Compound, Space group, Case, Method, Remark, Result
the aqueous reaction HF + GeH(GeH3)2(SiH3) → GeF(GeH3)2(SiH3) + H2, -, "undissociated molecules at 1 mol/L in pure water, no explicit solvent", PBE0-D3(BJ)/SMD//B3LYP-D4, checked against only a few measurements; the continuum hydrates HF too weakly, G(products) − G(reactants) at 25 °C -12.4 kJ mol⁻¹
Mo(NH2)(CO)4* → Mo(NH2)(CO)3* + CO* on the Mo/N-terminated β-Mo2N(001) surface, -, -, optB88-vdW//rev-vdW-DF2, this method puts whole depositions too far uphill, reaction energy with each species adsorbed separately -0.26 eV
C4* (star) → CCC* + C* on Rh(111), -, star-C4: three bare carbon atoms around a fourth, r2SCAN+rVV10//rev-vdW-DF2, the same calculation in rev-vdW-DF2 missed its lab check; the slab's lower magnetic state isn't used, reaction barrier measured from the adsorbed reactant 0.63 eV
free-standing (101) slab of polar orthorhombic (Pca21) Hf0.5Zr0.5O2 with 7 cation layers, -, "polar axis c, Hf and Zr in alternate planes, bare", HSE06 on r2SCAN+rVV10 geometries, not checked against measurements; includes the effect of the field from its faces' net charge, "surface excess energy per unit area relative to the parent crystal, averaged over both sides 1.777 J/m²; relative energy ΔE referenced to monoclinic P21/c bulk 649.5 meV per cation"
gaseous Zr(OH)2, -, name: dihydroxozirconium, ωB97M-V without VV10//ωB97X-D3(BJ), a ground state's spin is unsure, μ_tot 1.08 D
RhSi, Pnma, "randomly placed Si vacancies, 6.0 per 100 lattice sites, or 12% of the Si sites", PBEsol, "a cell changed shape, which a film might not allow", typical spacing from one silicon atom to the closest other silicon atom 2.65 Å; typical dNN(Si→Rh) 2.37 Å; typical spacing from one rhodium atom to the closest other rhodium atom 2.85 Å
gas-phase dissociation InMe3(SMe2)⁺ → InMe2(SMe2) + CH3⁺, -, -, ωB97M-V//ωB97X-D3(BJ), not checked against measurements, ΔE of dissociation at 0 K 5.13 eV
the reaction cyclo[C(CH2CH3)(Si)CHCHCHCH]* → (EtCp)* + Si* on Ru/Si-terminated CsCl-type RuSi(110), -, -, r2SCAN+rVV10//rev-vdW-DF2, not checked against measurements, reaction energy with each species adsorbed separately 0.19 eV
α-quartz SiO2, P3221, "Zr on Si's site next to interstitial O, charge -2", r2SCAN, -, "O Bader charge (one atom, 4.0 Å from the defect center) -1.62 e; O Bader charge (one atom, 4.7 Å from the defect center) -1.61 e; O Bader charge (one atom, 4.8 Å from the defect center) -1.62 e; O Bader charge (one atom, 5.5 Å from the defect center) -1.60 e"
bare a-InGaZnO4, -, "surface O atom (bonded to Ga, Zn and In, and to Sn of the adsorbate; 1.7 Å below the adsorbate-free surface's top heavy atom) beside intact adsorbed Sn(NMe2)4, coverage 0.86 per nm²", PBEsol ΔSCF on r2SCAN+rVV10 geometries, "its lab check passed, but had no case like this; one small patch, and a learned potential made the glass", "EB(O 1s) (adsorbate-free surface E_vac = 0, calibrated to one experimental line) 536.13 eV; O 1s CLS relative to the substrate component 0.05 eV"
"hydroxylated (-111) surface of monoclinic ZrO2, with 4.5 bridging OH groups per nm²", -, "reaction C6H6N* + H2O → aniline + OH* at a full inhibitor layer of aniline (bound by aniline + OH* → C6H6N* + H2O; 2.3 per nm²), 1.33 nm² cell", HSE06-D3(BJ)//r2SCAN+rVV10, r2SCAN+rVV10 missed its lab check on layers' densities and losses, "activation barrier from the adsorbed state 0.32 eV; transition-state energy relative to the separated reactants -0.56 eV; final-state energy with products adsorbed, relative to reactants at infinite separation -1.09 eV; ΔE_rxn (separated reactants → separated products) 0.35 eV; E_des of the gaseous product 1.44 eV"
the gas-phase dissociative electron attachment e⁻ + NiCl(OH) → Ni(OH) + Cl⁻, -, -, PBE0-D3(BJ)//ωB97X-D3(BJ), not checked against measurements, thermochemical threshold Eth(0 K) 0.74 eV
the reaction SiF3CH3* → SiF2CH3* + F* on Si-terminated tetragonal MoSi2(112), -, -, RPBE//rev-vdW-DF2, not checked against measurements, reaction energy with each species adsorbed separately -0.73 eV
one ruthenium atom on free-standing monolayer 1H-WS2 with a vacancy of one tungsten and three of its sulfur neighbours (cut from the upper face), -, where it lands from above, r2SCAN+rVV10, -, QTAIM charge of Ru 0.16 e; m_Hirshfeld(Ru) 0.43 μ_B; total magnetization 2 μ_B; minimum Ru–S separation 2.29 Å; minimum Ru–W separation 2.84 Å
gas-phase dissociative electron attachment e⁻ + GaHMeCl → GaHCl⁻ + CH3, -, -, B2GP-PLYP-D3(BJ)//ωB97X-D3(BJ), not checked against measurements, thermochemical threshold Eth(0 K) 1.26 eV
the reaction RhCl(CO)2* + AlH3* → AlH3Cl* + Rh(CO)2* on Al/Rh-terminated RhAl(110), -, -, harmonic transition-state theory on rev-vdW-DF2, this method missed its lab check on barriers; further bonds break past the saddle, "log10 of the forward rate constant in s⁻¹ at 200 °C, per site at unit coverages 4.6; log10 of the forward rate constant in s⁻¹ at 300 °C, per site at unit coverages 6.0; log10 of the forward rate constant in s⁻¹ at 400 °C, per site at unit coverages 7.0; log10(k_rev/s⁻¹) at 300 °C, per site at unit coverages -2.0"
Yb-doped tetragonal (P42/nmc) ZrO2 with Yb on 12.5% of cation sites and compensating vacancies on 3.12% of O sites, -, "stress-free, one quasi-random Zr28Yb4O62 cell", PBEsol, the same calculation in r2SCAN+rVV10 missed its lab check, energy above the polar orthorhombic phase (Pca2_1) -35.6 meV per formula unit
"(001)-(2×1) surface of Si, clean away from the reaction site", -, "reaction H* + H* → H2(g) (recombinative desorption) at the two atoms of one dimer (Si-H and Si-H), 2.36 nm² cell", r2SCAN+rVV10, -, "d(H–H) at the TS (bond formed) 0.98 Å; R(Si-H) in the transition-state geometry, shorter of the two bonds broken 1.67 Å; TS bond length of the longer of the two Si–H bonds that are cleaved 2.04 Å; minimum possible magnitude of the imaginary frequency at the saddle point 883 cm-1"
HNMe2 adsorbed on β-Si3N4(0001) with 6.0 NH2 and 6.0 NH per nm², -, "coverage 0.67 per nm², intact", CCSD(T)-corrected RPA+rSE//r2SCAN+rVV10, not checked against measurements, adsorbate binding energy Eb (more negative = stronger binding) -0.34 eV
CaCu5-type SrCu5, -, -, LAK, not checked against measurements, Fermi surface area (both spin channels included) 29.0 Å⁻²; average Fermi velocity 7.39 ×10⁵ m/s; N(EF) 0.495 states/(eV atom)
reaction RuO(PhEt)* → RuO* + PhEt* on Ru(0001), -, PhEt: ethylbenzene, rev-vdW-DF2, DFT didn't follow the whole path; an earlier saddle may be higher, Ru-C separation at the saddle point for the dissociating bond 3.43 Å; modulus of the imaginary harmonic frequency of the transition structure on a rigid slab 79 cm-1; Bader charge on the adsorbate in the transition state (net) -1.00 e; E_ZPE(TS) − E_ZPE(IS) -0.14 eV
BN, No. 216, C interstitial, HSE06, a lower state may be missing; this method missed its lab check on levels, free-to-bound emission linewidth at 300 K (electron capture in charge state +1) 0.71 eV
loss of Cl⁻ from NiCl2(C2H4) on gas-phase electron attachment to leave neutral NiCl(C2H4), -, -, ωB97M-V//ωB97X-D3(BJ), not checked against measurements, thermochemical threshold Eth(0 K) -0.91 eV
"initially bare AlN(10-10), after replacing 1.1 N per nm² by 3 Br each", -, 0.93 nm² cell, r2SCAN+rVV10, -, "pre-modification mean Bader charge of surface Al that becomes bonded to 1 added Br 2.47 e; mean Bader charge of surface Al bonded to 1 added Br, after modification 2.47 e; mean Al–N back-bond length before modification, for back bonds that stay intact, surface Al bonded to 1 of the added Br 1.852 Å; mean bond distance from surface Al carrying 1 added Br to its back-bonded N neighbours, intact bonds, after modification 1.870 Å"
"initially bare W(110), after adsorbing 10.6 Cl per nm²", -, "removal of one surface atom as WCl4(g), 0.85 nm² cell", r2SCAN+rVV10, not checked against measurements; an upper bound, "E_rem, lowest value among the sites found, any ligands sourced from the surface 6.69 eV"
"dangling bond on a germanium atom with two Ge and one O nearest neighbors, in the vicinity of the SiO2/Ge(001) interface", -, "0.6 Å into the Ge from interface 1, total charge +1, reaction: Ge-H + H on an anion → bare Ge + H2", r2SCAN, "one path at one site in one model; a route with other bond changes is lower; only H's modes are counted, with one too many at the saddle; not checked against measurements", "ZPE(TS) − ZPE(initial state), H isotope -0.100 eV; ZPE correction to the forward barrier (D) -0.071 eV; ΔZPE‡_rev (H) -0.010 eV; zero-point correction to the reverse barrier with deuterium -0.007 eV; reaction-energy shift from zero-point motion for ¹H -0.090 eV; ZPE correction to the reaction energy (D) -0.063 eV"
clean GaN(10-10) surface, -, "surface Ga atom (bonded to 3 N, and to S of the adsorbate; 0.1 Å above the adsorbate-free surface's top heavy atom) beside reacted H2S (split into SH (on Ga) and H (on N)), coverage 1.01 per nm²", HSE06 ΔSCF on r2SCAN+rVV10 geometries, "its lab check passed, but had no case like this; other products may be lower", Ga 2p3/2 CLS relative to the substrate component 0.44 eV
gaseous NiCl2(AsH3), -, -, ωB97M(2)//PBE0-D3(BJ), -, EBS − ET (broken-symmetry singlet vs triplet) 8.4 kJ mol⁻¹
bare Pt(111) slab, -, "reaction Hacac → C5H7O2* + H* (by C-H scission, with further changes of bonds; Hacac = acetylacetone (enol)), 1.07 nm² cell", RPBE//r2SCAN+rVV10, not checked against measurements; its electronic state is in doubt; other bonds change too, "final-state energy with products adsorbed, relative to reactants at infinite separation 0.34 eV"
silicon nitride cluster model Si(OH)2F-NHSiH3 in the second intermediate state of its Si–N bond-breaking reaction with aqueous OH⁻, -, "3 further explicit waters, etchant at 1 mol/L, associative path; at this point: adduct", ωB97M-V/SMD//B3LYP-D4, -, Si-N WBO (bond to leaving group) 0.38; central Si atomic charge (IAO) 1.89 e; intrinsic atomic orbital (IAO) charge of the departing nitrogen -0.96 e
"Pt(MeCp)Me3 adsorbed on bare NiSi(010), in the setting Pnma, whose b is the shortest axis", -, "coverage 0.89 per nm², intact", r2SCAN+rVV10, "not checked against measurements; partly dissociated, with a bond stretched by over 18%; the thin slab distorts; the surface is metastable, as it has a lower form; at best metastable, as a reacted form is lower in r2SCAN+rVV10", adsorbate binding energy Eb (more negative = stronger binding) -1.73 eV
amorphous In2O3, -, "O atom (bonded to 3 In; 3.93 Å from the defect) at an O vacancy holding two H (charge +2; as one H on metal and a hydroxyl; the missing O was bonded to 4 In; nearest metals In at 2.1 Å, In at 2.5 Å, In at 2.8 Å, In at 2.9 Å and In at 3.5 Å)", LAK on r2SCAN geometries, such values missed their lab check; a learned potential made the glass, ¹⁷O quadrupolar coupling constant C_Q 4.37 MHz